Computed values

CdCoP2O7 (space group #1) was studied in r²SCAN+U shifted to the HSE06 gap, where its refractive index at 589 nm (at 20° from a) equals 1.72, its refractive index at 589 nm (at 19° from c) equals 1.75 and its refractive index at 589 nm (at 24° from b) equals 1.75.